Computed values

According to PET-OMAD-S (machine-learned potential), orthorhombic CuSrO$_2$ [Cmcm, No. 63] (-2% biaxial strain in the (010) plane) has a lowest optical phonon at the zone centre (negative if imaginary) of 80.28 cm⁻¹.
According to HSE06 hybrid DFT, orthorhombic BiCu$_2$Hg [Pmmn, No. 59] has a lowest optical phonon at the zone centre (negative if imaginary) of 25.49 cm⁻¹.
According to r2SCAN meta-GGA, rhombohedral AlIn$_4$N$_2$Sb$_3$ [R3m, No. 160] has a lowest optical phonon at the zone centre (negative if imaginary) of 23.31 cm⁻¹.
According to HSE06 hybrid DFT, tetragonal ZnNaK$_2$F$_6$ [I4/m, No. 87] has a lowest optical phonon at the zone centre (negative if imaginary) of -428.6 cm⁻¹.
At the HSE06 hybrid DFT level, NaLiSc2Te4 [I-4] shows a lowest optical phonon at the zone centre (negative if imaginary) of 40.80 cm⁻¹.
According to r2SCAN meta-GGA, Sb3GaN2As2 [Cmm2] (on the lattice of In3GaN2As2) has a lowest optical phonon at the zone centre (negative if imaginary) of -146.2 cm⁻¹.
According to GGA-PBEsol, rhombohedral Mo$_3$Ta$_3$Sb$_2$ [R32, No. 155] has a lowest optical phonon at the zone centre (negative if imaginary) of 100.5 cm⁻¹, a resistivity from phonons at 300 K (in the basal plane) of 28.44 μΩ cm, a resistivity from phonons at 300 K (along c) of 27.50 μΩ cm, an electron-phonon coupling constant λ of 0.457 and an electrons' mean free path at 300 K of 4.861 nm.
According to GGA-PBEsol, orthorhombic ZnRh$_2$Ti [Pmmm, No. 47] has a lowest optical phonon at the zone centre (negative if imaginary) of 142.3 cm⁻¹, a resistivity from phonons at 300 K (in the basal plane) of 13.92 μΩ cm, a resistivity from phonons at 300 K (along c) of 95.98 μΩ cm, an electron-phonon coupling constant λ of 0.093 and an electrons' mean free path at 300 K of 23.73 nm.
According to GGA-PBEsol, cubic TlLi$_3$ [Fm$\bar{3}$m, No. 225] (-0.5% biaxial strain in the (111) plane) has a lowest optical phonon at the zone centre (negative if imaginary) of 187.8 cm⁻¹.
According to DFT-LDA, hexagonal Ga$_2$Cr [P6/mmm, No. 191] has a lowest optical phonon at the zone centre (negative if imaginary) of 30.34 cm⁻¹.
At the AM05 level, KBr2 [C2/m] shows a lowest optical phonon at the zone centre (negative if imaginary) of 26.07 cm⁻¹.
According to r2SCAN meta-GGA, orthorhombic BiRb$_4$AsSb$_4$ [Fmm2, No. 42] has a lowest optical phonon at the zone centre (negative if imaginary) of 21.82 cm⁻¹.